Computed values

## Mg3Ta6O11 (space group P-3m1, no. 164)
r²SCAN with spin–orbit coupling results
remark: The undoped crystal's own electrons and holes change the coefficient by 10 μV/K or more up to 10¹⁹ per cm³ at 600 K and up to 10²⁰ at 900 K, and the second set's often at heavier doping and lower temperature too. Those values, of which some even have their sign reversed, hang on the gap, and on giving electrons and holes the same relaxation time. r2SCAN usually makes a gap too narrow. HSE06 gives these bands a gap of 1.17 eV
ratio of a-axis electrical conductivity to relaxation time at 300 K without doping: 0.00017 ×10¹⁸ per Ω m s
ratio of a-axis electrical conductivity to relaxation time at 600 K without doping: 0.064 ×10¹⁸ per Ω m s
ratio of a-axis electrical conductivity to relaxation time at 900 K without doping: 0.56 ×10¹⁸ per Ω m s
ratio of c-axis electrical conductivity to relaxation time at 300 K without doping: 0.00015 ×10¹⁸ per Ω m s
ratio of c-axis electrical conductivity to relaxation time at 600 K without doping: 0.052 ×10¹⁸ per Ω m s
ratio of c-axis electrical conductivity to relaxation time at 900 K without doping: 0.40 ×10¹⁸ per Ω m s

## chalcopyrite AgGaSe2
HSE06 with spin–orbit coupling results
intrinsic conductivity normalised by the relaxation time τ at 900 K: 0.00097 ×10¹⁸ per Ω m s

## ordered BiTe0.5S2.5 (space group Cmcm, no. 63)
HSE06 with spin–orbit coupling results
ratio of a-axis electrical conductivity to relaxation time at 300 K without doping: 0.00023 ×10¹⁸ per Ω m s
ratio of a-axis electrical conductivity to relaxation time at 600 K without doping: 0.19 ×10¹⁸ per Ω m s
ratio of a-axis electrical conductivity to relaxation time at 900 K without doping: 2.2 ×10¹⁸ per Ω m s
undoped conductivity σ along lattice vector b divided by scattering time τ at 300 K: 8.4e-06 ×10¹⁸ per Ω m s
undoped conductivity σ along lattice vector b divided by scattering time τ at 600 K: 0.0055 ×10¹⁸ per Ω m s
undoped conductivity σ along lattice vector b divided by scattering time τ at 900 K: 0.055 ×10¹⁸ per Ω m s

## Sr2CrN3 (space group P-1)
r²SCAN with spin–orbit coupling results
remark: The undoped crystal's own electrons and holes change the coefficient by 10 μV/K or more up to 10¹⁸ per cm³ at 600 K and up to 10¹⁹ at 900 K, and the second set's often at heavier doping and lower temperature too. Those values, of which some even have their sign reversed, hang on the gap, and on giving electrons and holes the same relaxation time. r2SCAN usually makes a gap too narrow. HSE06 gives these bands a gap of 1.94 eV
intrinsic conductivity normalised by the relaxation time τ at 600 K: 0.0019 ×10¹⁸ per Ω m s
intrinsic conductivity normalised by the relaxation time τ at 900 K: 0.055 ×10¹⁸ per Ω m s

## TiSi2-type RuAl2
HSE06 with spin–orbit coupling results
ratio of a-axis electrical conductivity to relaxation time at 300 K without doping: 5e-05 ×10¹⁸ per Ω m s
ratio of a-axis electrical conductivity to relaxation time at 600 K without doping: 0.041 ×10¹⁸ per Ω m s
ratio of a-axis electrical conductivity to relaxation time at 900 K without doping: 0.49 ×10¹⁸ per Ω m s
undoped conductivity σ along lattice vector b divided by scattering time τ at 300 K: 2.5e-05 ×10¹⁸ per Ω m s
undoped conductivity σ along lattice vector b divided by scattering time τ at 600 K: 0.021 ×10¹⁸ per Ω m s
undoped conductivity σ along lattice vector b divided by scattering time τ at 900 K: 0.26 ×10¹⁸ per Ω m s

## AgCd2GaS4 (space group I-42m)
r²SCAN with spin–orbit coupling results
ratio of a-axis electrical conductivity to relaxation time at 900 K without doping: 0.0012 ×10¹⁸ per Ω m s
ratio of c-axis electrical conductivity to relaxation time at 900 K without doping: 0.0013 ×10¹⁸ per Ω m s

## CaYBiSe4 (space group P2/m)
r²SCAN with spin–orbit coupling results
intrinsic conductivity normalised by the relaxation time τ at 600 K: 3.1e-05 ×10¹⁸ per Ω m s
intrinsic conductivity normalised by the relaxation time τ at 900 K: 0.0041 ×10¹⁸ per Ω m s

## Ba2ZnBiP (space group P21/m, no. 11)
HSE06 with spin–orbit coupling results
σ/τ in the direction of maximum conductivity at zero doping and T = 600 K: 0.032 ×10¹⁸ per Ω m s
σ/τ in the direction of maximum conductivity at zero doping and T = 900 K: 0.46 ×10¹⁸ per Ω m s
undoped electrical conductivity normalised by relaxation time τ (second principal axis, 600 K): 0.0081 ×10¹⁸ per Ω m s
undoped electrical conductivity normalised by relaxation time τ (second principal axis, 900 K): 0.11 ×10¹⁸ per Ω m s
lowest principal conductivity over scattering time at 600 K without doping: 0.0059 ×10¹⁸ per Ω m s
lowest principal conductivity over scattering time at 900 K without doping: 0.075 ×10¹⁸ per Ω m s

## PdSnS3 (space group C2/m, no. 12)
r²SCAN with spin–orbit coupling results
remark: The undoped crystal's own electrons and holes change the coefficient by 10 μV/K or more up to 10¹⁸ per cm³ at 900 K, and the second set's often at heavier doping and lower temperature too. Those values hang on the gap, and on giving electrons and holes the same relaxation time. r2SCAN usually makes a gap too narrow. HSE06 gives these bands a gap of 1.97 eV
intrinsic conductivity normalised by the relaxation time τ at 600 K: 8.6e-05 ×10¹⁸ per Ω m s
intrinsic conductivity normalised by the relaxation time τ at 900 K: 0.0065 ×10¹⁸ per Ω m s

## ordered Mg0.2Hg0.8Se (space group I-4m2, no. 119)
HSE06 with spin–orbit coupling results
intrinsic conductivity normalised by the relaxation time τ at 300 K: 0.0025 ×10¹⁸ per Ω m s
intrinsic conductivity normalised by the relaxation time τ at 600 K: 0.15 ×10¹⁸ per Ω m s
intrinsic conductivity normalised by the relaxation time τ at 900 K: 0.66 ×10¹⁸ per Ω m s

## CdZn4Se5 (space group I-4m2)
r²SCAN with spin–orbit coupling results
ratio of a-axis electrical conductivity to relaxation time at 900 K without doping: 0.00051 ×10¹⁸ per Ω m s
ratio of c-axis electrical conductivity to relaxation time at 900 K without doping: 0.00048 ×10¹⁸ per Ω m s

## AuCdSb (space group F-43m)
r²SCAN with spin–orbit coupling results
remark: The undoped crystal's own electrons and holes change the coefficient by 10 μV/K or more up to 10²¹ per cm³ at 300 K, up to 10²¹ at 600 K and up to 10²¹ at 900 K, and the second set's often at heavier doping and lower temperature too. Those values hang on the overlap, and on giving electrons and holes the same relaxation time. r2SCAN can close a real gap. HSE06 gives these bands no gap
intrinsic conductivity normalised by the relaxation time τ at 300 K: 400 ×10¹⁸ per Ω m s
intrinsic conductivity normalised by the relaxation time τ at 600 K: 400 ×10¹⁸ per Ω m s
intrinsic conductivity normalised by the relaxation time τ at 900 K: 410 ×10¹⁸ per Ω m s

## SrPo (space group Fm-3m)
HSE06 with spin–orbit coupling results
intrinsic conductivity normalised by the relaxation time τ at 900 K: 0.0016 ×10¹⁸ per Ω m s

## gray Se
r²SCAN with spin–orbit coupling results
remark: The undoped crystal's own electrons and holes change the coefficient by 10 μV/K or more up to 10¹⁸ per cm³ at 900 K, and the second set's often at heavier doping and lower temperature too. Those values hang on the gap, and on giving electrons and holes the same relaxation time. r2SCAN usually makes a gap too narrow. HSE06 gives these bands a gap of 1.54 eV
ratio of a-axis electrical conductivity to relaxation time at 600 K without doping: 0.00035 ×10¹⁸ per Ω m s
ratio of a-axis electrical conductivity to relaxation time at 900 K without doping: 0.017 ×10¹⁸ per Ω m s
ratio of c-axis electrical conductivity to relaxation time at 600 K without doping: 0.00082 ×10¹⁸ per Ω m s
ratio of c-axis electrical conductivity to relaxation time at 900 K without doping: 0.042 ×10¹⁸ per Ω m s

## Ag3PO4 (space group C2/c)
HSE06 with spin–orbit coupling results
σ/τ in the direction of maximum conductivity at zero doping and T = 900 K: 0.00019 ×10¹⁸ per Ω m s
undoped electrical conductivity normalised by relaxation time τ (second principal axis, 900 K): 0.00013 ×10¹⁸ per Ω m s
lowest principal conductivity over scattering time at 900 K without doping: 9.1e-05 ×10¹⁸ per Ω m s

## ordered W0.5Mo0.5S2 (space group P-6m2, no. 187)
r²SCAN with spin–orbit coupling results
remark: The undoped crystal's own electrons and holes change the coefficient by 10 μV/K or more up to 10¹⁸ per cm³ at 900 K, and the second set's often at heavier doping and lower temperature too. Those values hang on the gap, and on giving electrons and holes the same relaxation time. r2SCAN usually makes a gap too narrow. HSE06 gives these bands a gap of 1.34 eV
ratio of a-axis electrical conductivity to relaxation time at 600 K without doping: 0.00073 ×10¹⁸ per Ω m s
ratio of a-axis electrical conductivity to relaxation time at 900 K without doping: 0.030 ×10¹⁸ per Ω m s
ratio of c-axis electrical conductivity to relaxation time at 600 K without doping: 0.00033 ×10¹⁸ per Ω m s
ratio of c-axis electrical conductivity to relaxation time at 900 K without doping: 0.014 ×10¹⁸ per Ω m s